Task: estimate the r²SCAN result for LiBiPd2O4 (space group P4/nmm, tetragonal).
Answer: vibrational contribution to the free energy at 50 K 64 meV per atom, vibrational contribution to the free energy at 100 K 62 meV per atom, vibrational contribution to the free energy at 200 K 52 meV per atom, vibrational contribution to the free energy at 298 K 34 meV per atom, vibrational contribution to the free energy at 600 K -56 meV per atom and vibrational contribution to the free energy at 1000 K -231 meV per atom

Q: What does r²SCAN give for antiperovskite Tb3InN?
A: The vibrational contribution to the free energy at 50 K is 30 meV per atom, the vibrational contribution to the free energy at 100 K is 25 meV per atom, the vibrational contribution to the free energy at 200 K is 2 meV per atom, the vibrational contribution to the free energy at 298 K is -31 meV per atom, the vibrational contribution to the free energy at 600 K is -176 meV per atom and the vibrational contribution to the free energy at 1000 K is -427 meV per atom.

Q: What does r2SCAN+U give for CeCr(BO3)2 (space group R-3, rhombohedral)?
A: The vibrational contribution to the free energy at 50 K is 97 meV per atom, the vibrational contribution to the free energy at 100 K is 96 meV per atom, the vibrational contribution to the free energy at 200 K is 89 meV per atom, the vibrational contribution to the free energy at 298 K is 75 meV per atom, the vibrational contribution to the free energy at 600 K is 4 meV per atom and the vibrational contribution to the free energy at 1000 K is -140 meV per atom.

Q: What does r²SCAN give for BaY2ZnO5 (space group Pnma)?
A: The vibrational contribution to the free energy at 50 K is 52 meV per atom, the vibrational contribution to the free energy at 100 K is 50 meV per atom, the vibrational contribution to the free energy at 200 K is 39 meV per atom, the vibrational contribution to the free energy at 298 K is 19 meV per atom, the vibrational contribution to the free energy at 600 K is -82 meV per atom and the vibrational contribution to the free energy at 1000 K is -273 meV per atom.

Q: What does r2SCAN+rVV10 give for Cs4U(SCN)8 (space group P4/n, tetragonal)?
A: The vibrational contribution to the free energy at 50 K is 79 meV per atom, the vibrational contribution to the free energy at 100 K is 73 meV per atom, the vibrational contribution to the free energy at 200 K is 53 meV per atom, the vibrational contribution to the free energy at 298 K is 24 meV per atom, the vibrational contribution to the free energy at 600 K is -99 meV per atom and the vibrational contribution to the free energy at 1000 K is -314 meV per atom.

Task: estimate the r2SCAN+U result for Sr2CrMoO6 (space group C2/m, monoclinic).
Answer: vibrational contribution to the free energy at 50 K 61 meV per atom, vibrational contribution to the free energy at 100 K 60 meV per atom, vibrational contribution to the free energy at 200 K 50 meV per atom, vibrational contribution to the free energy at 298 K 32 meV per atom, vibrational contribution to the free energy at 600 K -61 meV per atom and vibrational contribution to the free energy at 1000 K -239 meV per atom

Task: estimate the r2SCAN+rVV10 result for TlGdTe2 (space group R-3m, rhombohedral).
Answer: vibrational contribution to the free energy at 50 K 13 meV per atom, vibrational contribution to the free energy at 100 K 3 meV per atom, vibrational contribution to the free energy at 200 K -33 meV per atom, vibrational contribution to the free energy at 298 K -81 meV per atom, vibrational contribution to the free energy at 600 K -271 meV per atom and vibrational contribution to the free energy at 1000 K -585 meV per atom

Task: estimate the r²SCAN result for antiperovskite Mg3SbN.
Answer: vibrational contribution to the free energy at 50 K 48 meV per atom, vibrational contribution to the free energy at 100 K 46 meV per atom, vibrational contribution to the free energy at 200 K 33 meV per atom, vibrational contribution to the free energy at 298 K 12 meV per atom, vibrational contribution to the free energy at 600 K -93 meV per atom and vibrational contribution to the free energy at 1000 K -290 meV per atom

Q: What does r²SCAN give for BaAg2GeS4 (space group I222, orthorhombic)?
A: The vibrational contribution to the free energy at 50 K is 30 meV per atom, the vibrational contribution to the free energy at 100 K is 24 meV per atom, the vibrational contribution to the free energy at 200 K is 1 meV per atom, the vibrational contribution to the free energy at 298 K is -34 meV per atom, the vibrational contribution to the free energy at 600 K is -181 meV per atom and the vibrational contribution to the free energy at 1000 K is -435 meV per atom.

Task: estimate the r2SCAN+rVV10 result for Sr4TeS3 (space group R-3m).
Answer: vibrational contribution to the free energy at 50 K 26 meV per atom, vibrational contribution to the free energy at 100 K 22 meV per atom, vibrational contribution to the free energy at 200 K 0.0 meV per atom, vibrational contribution to the free energy at 298 K -32 meV per atom, vibrational contribution to the free energy at 600 K -176 meV per atom and vibrational contribution to the free energy at 1000 K -426 meV per atom

Q: What does r2SCAN+U give for NaLiNi(PO4)F (space group P21/c, monoclinic)?
A: The vibrational contribution to the free energy at 50 K is 78 meV per atom, the vibrational contribution to the free energy at 100 K is 77 meV per atom, the vibrational contribution to the free energy at 200 K is 69 meV per atom, the vibrational contribution to the free energy at 298 K is 54 meV per atom, the vibrational contribution to the free energy at 600 K is -26 meV per atom and the vibrational contribution to the free energy at 1000 K is -186 meV per atom.

Q: What does r2SCAN+rVV10 give for 3R-NbS2?
A: The vibrational contribution to the free energy at 50 K is 47 meV per atom, the vibrational contribution to the free energy at 100 K is 45 meV per atom, the vibrational contribution to the free energy at 200 K is 33 meV per atom, the vibrational contribution to the free energy at 298 K is 13 meV per atom, the vibrational contribution to the free energy at 600 K is -91 meV per atom and the vibrational contribution to the free energy at 1000 K is -287 meV per atom.

Q: What does r2SCAN+U give for Ba2CoTiO6 (space group C2/m)?
A: The vibrational contribution to the free energy at 50 K is 57 meV per atom, the vibrational contribution to the free energy at 100 K is 55 meV per atom, the vibrational contribution to the free energy at 200 K is 44 meV per atom, the vibrational contribution to the free energy at 298 K is 24 meV per atom, the vibrational contribution to the free energy at 600 K is -74 meV per atom and the vibrational contribution to the free energy at 1000 K is -261 meV per atom.

Task: estimate the r²SCAN result for ordered Mg0.5Cd0.5O (space group R-3m, rhombohedral).
Answer: vibrational contribution to the free energy at 50 K 56 meV per atom, vibrational contribution to the free energy at 100 K 54 meV per atom, vibrational contribution to the free energy at 200 K 45 meV per atom, vibrational contribution to the free energy at 298 K 27 meV per atom, vibrational contribution to the free energy at 600 K -66 meV per atom and vibrational contribution to the free energy at 1000 K -246 meV per atom

Task: estimate the r²SCAN result for perovskite KZnF3 (space group Pm-3m, cubic).
Answer: vibrational contribution to the free energy at 50 K 40 meV per atom, vibrational contribution to the free energy at 100 K 37 meV per atom, vibrational contribution to the free energy at 200 K 22 meV per atom, vibrational contribution to the free energy at 298 K -4 meV per atom, vibrational contribution to the free energy at 600 K -122 meV per atom and vibrational contribution to the free energy at 1000 K -338 meV per atom

Task: estimate the r²SCAN result for MgZn2WN4 (space group I-42m).
Answer: vibrational contribution to the free energy at 50 K 72 meV per atom, vibrational contribution to the free energy at 100 K 70 meV per atom, vibrational contribution to the free energy at 200 K 61 meV per atom, vibrational contribution to the free energy at 298 K 45 meV per atom, vibrational contribution to the free energy at 600 K -39 meV per atom and vibrational contribution to the free energy at 1000 K -205 meV per atom

Q: What does r2SCAN+rVV10 give for CsLiHgS2 (space group Cmme, orthorhombic)?
A: The vibrational contribution to the free energy at 50 K is 30 meV per atom, the vibrational contribution to the free energy at 100 K is 23 meV per atom, the vibrational contribution to the free energy at 200 K is -2 meV per atom, the vibrational contribution to the free energy at 298 K is -38 meV per atom, the vibrational contribution to the free energy at 600 K is -190 meV per atom and the vibrational contribution to the free energy at 1000 K is -450 meV per atom.

Task: estimate the r²SCAN result for Bi6O8S (space group R-3).
Answer: vibrational contribution to the free energy at 50 K 45 meV per atom, vibrational contribution to the free energy at 100 K 40 meV per atom, vibrational contribution to the free energy at 200 K 22 meV per atom, vibrational contribution to the free energy at 298 K -6 meV per atom, vibrational contribution to the free energy at 600 K -131 meV per atom and vibrational contribution to the free energy at 1000 K -354 meV per atom

Q: What does r²SCAN give for BaCa2V2O8 (space group R-3)?
A: The vibrational contribution to the free energy at 50 K is 67 meV per atom, the vibrational contribution to the free energy at 100 K is 65 meV per atom, the vibrational contribution to the free energy at 200 K is 55 meV per atom, the vibrational contribution to the free energy at 298 K is 36 meV per atom, the vibrational contribution to the free energy at 600 K is -55 meV per atom and the vibrational contribution to the free energy at 1000 K is -232 meV per atom.

Q: What does r2SCAN+rVV10 give for TlLuTe2 (space group R-3m)?
A: The vibrational contribution to the free energy at 50 K is 13 meV per atom, the vibrational contribution to the free energy at 100 K is 3 meV per atom, the vibrational contribution to the free energy at 200 K is -32 meV per atom, the vibrational contribution to the free energy at 298 K is -79 meV per atom, the vibrational contribution to the free energy at 600 K is -269 meV per atom and the vibrational contribution to the free energy at 1000 K is -581 meV per atom.

Task: estimate the r²SCAN result for zircon-type EuCrO4.
Answer: vibrational contribution to the free energy at 50 K 66 meV per atom, vibrational contribution to the free energy at 100 K 64 meV per atom, vibrational contribution to the free energy at 200 K 53 meV per atom, vibrational contribution to the free energy at 298 K 33 meV per atom, vibrational contribution to the free energy at 600 K -62 meV per atom and vibrational contribution to the free energy at 1000 K -243 meV per atom

Q: What does r²SCAN give for SrSnGeO5 (space group C2/c, monoclinic)?
A: The vibrational contribution to the free energy at 50 K is 67 meV per atom, the vibrational contribution to the free energy at 100 K is 66 meV per atom, the vibrational contribution to the free energy at 200 K is 56 meV per atom, the vibrational contribution to the free energy at 298 K is 38 meV per atom, the vibrational contribution to the free energy at 600 K is -50 meV per atom and the vibrational contribution to the free energy at 1000 K is -223 meV per atom.

Task: estimate the r²SCAN result for InBF4 (space group Pnma, orthorhombic).
Answer: vibrational contribution to the free energy at 50 K 67 meV per atom, vibrational contribution to the free energy at 100 K 61 meV per atom, vibrational contribution to the free energy at 200 K 39 meV per atom, vibrational contribution to the free energy at 298 K 9 meV per atom, vibrational contribution to the free energy at 600 K -116 meV per atom and vibrational contribution to the free energy at 1000 K -336 meV per atom

Task: estimate the r²SCAN result for TiCuSi (space group Pnma).
Answer: vibrational contribution to the free energy at 50 K 46 meV per atom, vibrational contribution to the free energy at 100 K 44 meV per atom, vibrational contribution to the free energy at 200 K 32 meV per atom, vibrational contribution to the free energy at 298 K 12 meV per atom, vibrational contribution to the free energy at 600 K -93 meV per atom and vibrational contribution to the free energy at 1000 K -290 meV per atom